{"formula": "calcium peroxide", "sg": "Immm", "case": "at 10 gigapascals", "xc": "HSE06", "theoretical band gap [eV]": 4.17}
{"formula": "BBiS4Sr", "sg": "C2/m", "case": "ε_biax = -2.4% in the (100) plane", "xc": "DD-r²SCANH", "theoretical band gap [eV]": 2.77}
{"formula": "Al3AsP2", "sg": "I-4m2", "xc": "HSE06", "theoretical band gap [eV]": 2.18}
{"formula": "AlHfNaO6Pb", "sg": "R3", "xc": "HISS+SOC", "theoretical band gap [eV]": 4.51}
{"formula": "2H-SiC", "sg": "P63mc", "case": "+3% shear strain between [1-100] and [11-20]", "xc": "r²SCAN+D4", "theoretical band gap [eV]": 2.50, "measured": "unstrained SiC (2H, P63mc): band gap = 3.2 eV"}
{"formula": "BaCaS2", "sg": "R-3m", "xc": "HSE06", "theoretical band gap [eV]": 3.06}
{"formula": "Br2GeI", "sg": "C2/m", "xc": "RS-DDH", "theoretical band gap [eV]": 4.35}
{"formula": "F6KLaPb", "sg": "P3", "xc": "RS-DDH", "theoretical band gap [eV]": 8.16}